formula  symmetry  case  method  remark  result
gas-phase dissociative ionization e⁻ + Ge(OH)(Me-amd) → Ge(Me-amd) + OH⁺ + 2 e⁻  -  Me-amd: N,N'-dimethylacetamidinato  r2SCAN-D4//ωB97X-D3(BJ)  not checked against measurements  thermochemical threshold energy at 0 K 16.99 eV
amorphous indium gallium oxide with an atomic In:Ga ratio of 3:1  -  Ga atom (bonded to 5 O at 1.87 to 2.26 Å), defect-free quenched configuration #1  HSE06 on r2SCAN geometries  such values missed their lab check; a learned potential made the glass  quadrupole coupling C_Q of ⁷¹Ga -7.5 MHz
gas-phase ion-pair formation e⁻ + GaMe(OMe) → GaMe⁺ + OCH3⁻ + e⁻  -  -  B2GP-PLYP-D3(BJ)//ωB97X-D3(BJ)  not checked against measurements  thermochemical threshold energy at 0 K 8.64 eV
a 2-atom Cu cluster on Si(111), with one H on each top Si atom  -  lowest form found, unreacted with the surface  PBEsol  the same calculation in r2SCAN+rVV10 missed its lab check; rests on an intact structure that is metastable against reacting with the surface  energy per atom relative to the bulk metal 1.89 eV; binding energy per atom against free atoms (positive if bound) 2.18 eV
Ge(100)-(2×1)-H with singly H-terminated dimer atoms  -  reaction Ge-H* + BCl3 → Ge-BCl2* + HCl (ligand exchange on a hydrogen-ended surface), lateral cell area of 1.28 nm²  transition-state theory on RPBE//r2SCAN+rVV10  not checked against measurements  log10 of the rate of crossing the barrier in s⁻¹ (from the gas at 1 Torr, per free site, 100 °C) -22.1; log10 of the rate of crossing the barrier in s⁻¹ (from the gas at 1 Torr, per free site, 200 °C) -17.0; log10 of the rate of crossing the barrier in s⁻¹ (from the gas at 1 Torr, per free site, 300 °C) -13.6; log10 of the rate of crossing the barrier in s⁻¹ (from the gas at 1 Torr, per free site, 400 °C) -11.2
a free-standing (210) film of 12 cation layers cut from antipolar orthorhombic (Pbca) Hf0.5Zr0.5O2  -  indexed on a 10.0 × 5.2 × 5.1 Å cell, Hf and Zr in alternate planes, bare  r2SCAN+rVV10  this method missed its lab check  change from the bulk in the spacing between cation layers 1 and 2 (counted from the face with the higher vacuum level) -17.6 %; change from the bulk in the spacing between cation layers 2 and 3 (counted from the face with the higher vacuum level) 8.2 %; change from the bulk in the spacing between cation layers 3 and 4 (counted from the face with the higher vacuum level) -4.6 %; change from the bulk in the spacing between cation layers 4 and 5 (counted from the face with the higher vacuum level) 1.6 %; change from the bulk in the spacing between cation layers 5 and 6 (counted from the face with the higher vacuum level) -1.0 %; change from the bulk in the spacing between cation layers 6 and 7 (counted from the face with the higher vacuum level) 0.6 %
formation of [Ru(C$_2$H$_2$N$_3$)(H$_2$O)$_5$]⁺ from [Ru(H$_2$O)$_6$]²⁺ and C$_2$H$_2$N$_3$⁻ with release of H$_2$O in aqueous solution  -  ligand, in any protonation state: 1,2,4-triazole  PBE0-D3(BJ)/SMD//B3LYP-D4 with 12 explicit outer waters  the same calculation in ωB97M-V/SMD missed its lab check; the method's mean absolute error on like measurements is 2.2 log units; a structure keeps a stray imaginary mode  log10 of the binding constant at 25 °C 14.3
clean Ru(0001)  -  reaction Mo(NtBu)2(NMe2)2 → Mo(NtBu)(NMe2)2* + NtBu* (Mo(NtBu)2(NMe2)2 = bis(tert-butylimido)bis(dimethylamido)molybdenum), slab cell with a surface area of 1.57 nm²  rev-vdW-DF2//r2SCAN+rVV10  r2SCAN+rVV10 missed its lab check on barriers; other bonds change too  activation barrier (from the adsorbed state) 0.41 eV; transition-state energy (relative to the separated reactants) -2.97 eV; largest barrier from a minimum on the path itself 0.51 eV
zinc blende Al0.83Sc0.17N with La on 8.33% of the cation sites  -  stress-free, one quasi-random Al36Sc8La4N48 cell  r2SCAN+rVV10  -  effective coordination number of N 3.6; mean bond length of N 1.937 Å
low quartz (silicon dioxide)  -  P-vacancy pair (P$_{Si}$–V$_{O}$), spin state with total moment 1 μB for defect charge +2 and 0 μB for defect charge +1, metastable form of the defect at charge +1  DD-r2SCAN  -  mass-weighted displacement ΔQ between the charge states (+2/+1) 2.36 amu^½ Å; largest displacement of an atom between the charge states (+2/+1) 0.31 Å
boron at the Σ7 (321)[-111] symmetric tilt grain boundary in body-centered cubic tungsten  -  area per solute atom of 0.94 nm²  RPBE  the same calculation in r2SCAN missed its lab check  segregation energy from an interstitial site in bulk W (negative if bound) (most stable site) -3.22 eV
amorphous In-Ga-Zn oxide (In:Ga:Zn = 5:1:3)  -  O atom (bonded to 3 In and 1 Zn; 3.05 Å from the defect) at an O vacancy holding two H (charge +2; as one H on metal and a hydroxyl; the missing O was bonded to 3 In and 1 Zn; nearest metals In at 2.0 Å, In at 2.5 Å, In at 2.6 Å, Zn at 2.6 Å and In at 3.6 Å)  r²SCAN  such values missed their lab check; a learned potential made the glass  quadrupole coupling C_Q of ¹⁷O -2.47 MHz; field-gradient asymmetry η 0.88
gas-phase dissociation SeH(iPr)⁺ → Se(iPr) + H⁺  -  -  ωB97M-V//ωB97X-D3(BJ)  not checked against measurements  dissociation energy at 0 K 8.03 eV
an O vacancy with added NH near the interface of amorphous HfO2 on amorphous InGaZn4O7  -  0.2 Å into the amorphous HfO2 from interface 1  HSE06  one site in one model; a metastable level; the glass itself may hold the carrier; the passivant doesn't stay bonded at the defect; includes a wider rearrangement of the stack; this method missed its lab check  transition level above valence band of amorphous InGaZn4O7 (+3/+2) 2.37 eV
8-formula-unit anatase TiO$_2$ cell containing 2 Sc_Ti and 2 Cl_O  -  lowest in energy of the arrangements tried, cell shape and volume relaxed  HSE06 on r2SCAN+rVV10 geometries  the same calculation in r2SCAN+rVV10 missed its lab check; these methods wrongly put other TiO2 phases below rutile  energy relative to the rutile phase -70.8 meV per formula unit
low-density a-InGaZnO$_4$ (ρ = 4.75 g/cm³)  -  O atom (bonded to 2 In, 1 Ga and 1 Zn; 1.92 Å from the defect) at interstitial H (charge +1; as a hydroxyl; nearest metals Zn at 2.3 Å, Zn at 2.4 Å, In at 2.6 Å, Zn at 2.7 Å and Ga at 2.9 Å)  r²SCAN  not checked against measurements; a learned potential made the glass; without the cell's charged background, about 0.2 eV higher per unit of positive charge; with the core hole its sign may differ  initial-state O 1s binding-energy shift (relative to its element's mean in the defect-free film) 0.10 eV; initial-state O 1s binding-energy shift (relative to the same atom without the defect) 0.21 eV
wurtzite AlN  P63mc  interstitial P, charge -1, no free-carrier scattering, averaged over directions  PBEsol (partly with r2SCAN force constants) + T-matrix and Boltzmann transport  the same calculation in r2SCAN missed its lab check on dopants that give free carriers; the defect's scattering is probably a little low  lattice thermal conductivity at 300 K (1e17 defects/cm³) 310 W/(m K); lattice thermal conductivity at 300 K (1e18 defects/cm³) 290 W/(m K); lattice thermal conductivity at 300 K (1e19 defects/cm³) 207 W/(m K); lattice thermal conductivity at 300 K (1e20 defects/cm³) 81.1 W/(m K)
wurtzite-structure Al$_{0.75}$Sc$_{0.25}$N with 2.08% of its cation sites occupied by Gd  -  no applied stress, one SQS realization with cell contents Al$_{35}$Sc$_{12}$GdN$_{48}$  r2SCAN+rVV10  not checked against measurements  lattice constant a 3.233 Å; lattice constant c 5.021 Å
I in place of one Rh atom 4.3 Å below the Al/Rh-terminated RhAl(110) surface  -  -  RPBE on rescaled rev-vdW-DF2 geometries  the same calculation in rev-vdW-DF2 missed its lab check on pure metals  substitution energy (I taken from gaseous HI minus ½ H2, Rh returned to solid Rh) 7.31 eV
a-HfO$_2$ slab with 6.7 surface OH per nm²  -  inhibitor layer of ethanol (bound by EtOH + OH* → C2H5O* + H2O), slab cell with a surface area of 1.19 nm²  optB88-vdW//r2SCAN+rVV10  r2SCAN+rVV10 missed its lab check on layers' densities and losses; one patch of a glass that a learned potential made  saturation coverage (until sites run out or further molecules gain over 0.7 eV less than the first) 5.9 molecules per nm²
gas-phase dissociation nBuOH⁺ (rearranged) → CH3CH2CH2CHOH⁺ + H  -  parent molecule: 1-butanol  ωB97M-V//ωB97X-D3(BJ)  not checked against measurements  dissociation energy at 0 K 0.95 eV
bulk SrF2  Fm-3m  etch reaction SrF2(s) + 2 H2(g) → SrH2(g) + 2 HF(g)  RPBE//r2SCAN+rVV10  only r2SCAN+rVV10 has a lab check's verdict  overall reaction energy per atom removed 7.72 eV
bare Mo(110) versus amorphous InGaZnO4 with 6.9 OH per nm²  -  initial uptake of MoO2Cl2 after the inhibitor aniline (100 Pa; a full layer wherever it stays), precursor at 10 Pa  transition-state theory on r2SCAN+rVV10 (no better than guessing on published processes)  this method missed its lab check on sticking probabilities; first steps on ideal surfaces, not a film's selectivity; one patch of a glass that a learned potential made; the limits are for a further step that takes 1 s or no time; the slab has a lower form; this approach missed its lab check on selectivity; uptake on Mo(110) may be too high  lower limit of log10 of the uptake rate on Mo(110) over that on InGaZnO4 (250 °C) -1.6; upper limit of log10 of the uptake rate on Mo(110) over that on InGaZnO4 (250 °C) 11.5
distorted form of the adsorbate-free c-TaN(100) surface  -  surface Ta atom (bonded to 5 N, and to Si of the adsorbate; 0.6 Å below the adsorbate-free surface's top heavy atom) beside reacted SiMe3(NHSiMe3) (split into C3H10NSi (on Ta) and C3H9Si (on Ta)), adsorbate coverage of 0.65 per nm²  RPBE ΔSCF on r2SCAN+rVV10 geometries  its lab check passed, but had no case like this; the thin slab distorts; the surface is metastable, as it has a lower form; the slab is probably too thin, so it may be 0.4 eV off; its calibration, in a metal, may not carry over; other products may be lower  core-level Ta 4f7/2 binding energy (from the Fermi level, calibrated to one measured line) 23.52 eV
amorphous indium gallium oxide with an atomic In:Ga ratio of 2:1  -  In atom (neighbours O at 2.02, 2.10, 2.11, 2.20 and 2.27 Å; nearest metal Ga at 3.17 Å; 5.28 Å from the defect) at an O vacancy (charge +1; the missing O was bonded to 1 In and 2 Ga; nearest metals Ga at 2.1 Å, Ga at 2.5 Å, In at 2.6 Å, In at 3.3 Å and Ga at 3.3 Å)  r²SCAN  not checked against measurements; a learned potential made the glass; it may ionize in a larger cell; this method's Ga and In couplings were 30 to 70% too small in two measured radicals; the isotropic part lacks core polarization; this form is never the stable one in HSE06  isotropic ¹¹⁵In hyperfine coupling 241 MHz; principal ¹¹⁵In hyperfine value (smallest in size) 238 MHz; principal ¹¹⁵In hyperfine value (middle in size) 238 MHz; principal ¹¹⁵In hyperfine value (largest in size) 246 MHz
gaseous SeH(OEt)  -  name: ethoxohydridoselenium  r2SCAN-D4//ωB97X-D3(BJ)  not checked against measurements  vertical ionization energy 8.96 eV; adiabatic electron affinity 0.86 eV; anion vertical detachment energy 2.21 eV
single Cu adatom on bare CoSi2(111), ending in a Si-Co-Si trilayer  -  -  rev-vdW-DF2  the same calculation in r2SCAN+rVV10 missed its lab check on barriers  hopping diffusion barrier in the easiest direction 0.914 eV
YNi$_2$B$_2$C (yttrium nickel borocarbide)  I4/mmm  structure optimized with r2SCAN  HSE06 + Boltzmann transport with a constant mean free path  the same calculation in r2SCAN missed its lab check  ordinary weak-field Hall coefficient at 295 K (negative if electron-like) (field along a) -3.22 ×10⁻¹⁰ m³/C; ordinary weak-field Hall coefficient at 295 K (negative if electron-like) (field along c) -2.67 ×10⁻¹⁰ m³/C; ordinary weak-field Hall coefficient at 295 K (negative if electron-like) (averaged over directions) -3.03 ×10⁻¹⁰ m³/C
a 4-layer stack of GaS in AbbA BccB CaaC AbbA stacking  -  sites lettered from the bottom, anions in capitals  optB86b-vdW  not checked against measurements  mean electrostatic potential at layer 2's atoms minus layer 1's (from the bottom) -8.4 mV; mean electrostatic potential at layer 3's atoms minus layer 2's (from the bottom) -16.0 mV; mean electrostatic potential at layer 4's atoms minus layer 3's (from the bottom) -23.4 mV
Os  P63/mmc  I2 stacking fault on (0001), under 2% compressive biaxial strain in the plane  r²SCAN  not checked against measurements  fault energy 703 mJ/m²
gas-phase dissociative electron attachment e⁻ + AlH(OMe) → AlH + OCH3⁻  -  -  CCSD(T)//ωB97X-D3(BJ)  not checked against measurements  thermochemical threshold energy at 0 K 1.90 eV
amorphous Si3N4 with 4.3 NH2 and 4.3 NH per nm², carrying the product of N-H* + MoO2Br2 → N-MoO2Br* + HBr  -  reaction MoO2Br* + H2 → MoHO2* + HBr, 1.16 nm² cell, gas at 10 Pa  transition-state theory on HSE06-D3(BJ)//r2SCAN+rVV10  not checked against measurements; its edge-sharing tetrahedra may be unusually reactive; one patch of a glass that a learned potential made; the adsorbed by-product has given its proton to another atom; the precursor's own reaction is doubtful; the slab has a lower form  log10 of the reverse rate constant in s⁻¹ (250 °C) 7.1; Arrhenius activation energy of desorption of the gaseous product (250 °C) 0.81 eV; log10 of the rate constant of desorption of the gaseous product in s⁻¹ (250 °C) 7.7